r2SCAN+rVV10 run on amorphous-phase ZnSnO3, reaction Zn-O + H2O → Zn-OH + H-O of one molecule with one Zn-O bond, site: 1.99 Å Zn–O bond (typical), attacked Zn CN 4 (O), leaving O with 4 Zn neighbours at 90°, 109° and 113° to the bond, end point of the reaction (remark: a learned potential made the glass; other bonds change too; the search may have missed a lower form) finished: internuclear distance r between the attacked zinc and the leaving oxygen = 3.09 Å, distance between the attacked Zn and the O of the molecule = 2.11 Å, distance between the O of the molecule and the transferred H = 2.21 Å, O···H distance (leaving atom to transferred atom) = 0.98 Å
r2SCAN+rVV10 run on amorphous-phase InGaZnO4, reaction Zn-O + H2S → Zn-SH + H-O of one molecule with one Zn-O bond, at one 2.06 Å bond picked as typical, with the attacked Zn bonded to 5 O, and the leaving O to 1 Ga, 1 Zn and 2 In at angles of 95°, 104° and 125° to the bond, in the product (remark: a learned potential made the glass; other bonds change too; the molecule falls apart with no barrier) finished: internuclear distance r between the attacked zinc and the leaving oxygen = 3.17 Å, distance between the attacked Zn and the S of the molecule = 2.47 Å, distance between the S of the molecule and the transferred H = 2.11 Å, O···H distance (leaving atom to transferred atom) = 0.98 Å